First-principles data

formula & space group & case & method & remark & result & expt. \\
\hline
ordered GeS$_{0.5}$Te$_{0.5}$ & Pm & antimony at the tellurium position, 12.5% Sb substitution & PBE & - & lattice constant a 4.350 Å; lattice parameter b 3.987 Å; unit-cell edge length c 5.907 Å; doped-site bond distance d$_{avg}$, averaged over the 6 nearest neighbours 2.923 Å; relative change in mean atomic volume -1.899 % & - \\
gallium-I(010) surface & - & film thickness 15.5 Å & optB86b-vdW & doubtful: it includes the strain energy of another functional's geometry & surface energy per unit area 1.06 J m-2 & Ga (Cmce): mean surface energy = 0.767 J/m² (283 to 293 K) \\
SrZrO2 & R3m & (11-20) surface, 7.3 Å film & WC & - & electron affinity 2.44 eV & - \\
ordered NiSi$_{0.75}$Ge$_{0.25}$ & Pm & zinc at the silicon position (next to 2 Ge and 6 Ni), 16.7% Zn substitution & LAK & - & electronic DOS in a window of about ±0.4 eV centered on the Fermi energy 0.252 states/eV per atom & - \\